Computed values

[r2SCAN+U and HSE06] RbCr(C2O4)2·2H2O (space group C2/m, no. 12): εs = 4.3
[DFT-r2SCAN] 2H delafossite CuGaO2: εs = 9.8
[DFT-r2SCAN] BaHg2O2Cl2 (space group P4/mbm): εs = 12.1
[DFT-r2SCAN] Se4 Si1 Zn2 (space group I-42m, no. 121): εs = 9.0
[r2SCAN and r2SCAN+rVV10] K4 P2 Zn1 (space group R-3m, no. 166): εs = 7.6
[r2SCAN and r2SCAN+rVV10] ordered W0.75Mo0.25Se1.5S0.5 (space group P3m1, no. 156): εs = 12.0
[r2SCAN+U and HSE06] Cr1 F3 (space group P4/mbm, no. 127): εs = 5.2
[DFT-r2SCAN] Ca11(CN2)2N6 (space group P42/mnm): εs = 15.5
[r2SCAN+U and HSE06] Sr4FeMoO8 (space group C2/m): εs = 26.5
[r2SCAN and r2SCAN+rVV10] Ba1 S1 Se2 (space group P-42_1m, no. 113): εs = 12.3
[DFT-r2SCAN] N2 Te1 Th2 (space group I4/mmm, no. 139): εs = 32.0
[r2SCAN+rVV10 and HSE06] NbSeI (space group R3m): εs = 9.0
[DFT-r2SCAN] Mg1 O7 S2 (space group P-1, no. 2): εs = 4.4
[DFT-r2SCAN] B2 Ca1 Li4 O6 (space group Pnnm, no. 58): εs = 9.1
[DFT-r2SCAN] Ag3 As1 Ca2 O6 (space group C2/m, no. 12): εs = 8.6
[r2SCAN+U and HSE06] Ag1 O8 S2 V1 (space group R-3, no. 148): εs = 14.0
[r2SCAN and r2SCAN+rVV10] S1 Sn1 (space group P-1, no. 2): εs = 53.4; vs measured: S1 Sn1 (orthorhombic, distorted NaCl, Pnma): static permittivity = 32
[r2SCAN and HSE06] Cu1 F6 Y1 (space group R-3, no. 148): εs = 6.9
[DFT-r2SCAN] zinc-blende GaN (space group F-43m, no. 216): εs = 9.9; vs measured: static permittivity = 9.3 (zincblende)
[r2SCAN+rVV10 and HSE06] Cu1 H12 N2 O6 Sn1 (space group P-1, no. 2): εs = 6.3
[r2SCAN+U and HSE06] Fe1 O7 P2 Sr1 (space group P2_1/c, no. 14): εs = 7.5
[r2SCAN+U and HSE06] Mn2(PO4)Cl (space group Pna21): εs = 8.3
[DFT-r2SCAN] As2 Ba2 O1 Zn2 (space group C2/m, no. 12): εs = 22.6
[r2SCAN+U and HSE06] Li1 O2 V1 (space group C2/m, no. 12): εs = 13.9
[DFT-r2SCAN] Ac1 Br1 O1 (space group P4/nmm, no. 129): εs = 13.2
[DFT-r2SCAN] La11 O24 Y5 (space group C2, no. 5): εs = 16.1
[r2SCAN and HSE06] Mn1 S7 Y4 (space group Cm, no. 8): εs = 29.6
[DFT-r2SCAN] F4 K1 Pr1 (space group Pnma, no. 62): εs = 7.0
[DFT-r2SCAN] Al2 Mo1 O6 (space group P4_2/mnm, no. 136): εs = 25.1
[DFT-r2SCAN] MgSn(BO3)2 (space group R-3): εs = 8.1
[DFT-r2SCAN] Hf1 N2 Zn1 (space group I-42d, no. 122): εs = 11.4
[r2SCAN and r2SCAN+rVV10] As1 Ba3 N1 (space group C2/m, no. 12) (remark: has imaginary modes): εs = 38.3